H-terminated Si(100)-(2×1), one H per dimer atom, after substituting I for 6.8 H per nm², reaction H(surface) + HI(g) → I(surface) + H2(g), 1.18 nm² surface cell
functional: rev-vdW-DF2//r²SCAN+rVV10
remark: r2SCAN+rVV10 missed its lab check on metals
mean energy change of the reaction on going from zero to this coverage: -0.79 eV
avg. reaction energy, initial coverage 5.1 nm⁻², final coverage as stated: -0.51 eV